First-principles data

Task: estimate the rSCAN result for hexagonal TiB2 (+1.2% [11-20] uniaxial strain).
Answer: electronic density of states near the Fermi level (within about 0.2 eV) 0.131 states/eV per atom

Q: What does r2SCAN give for tetragonal Hf5Se4 (space group #87)?
A: The enthalpy of formation is -1.1 eV/atom.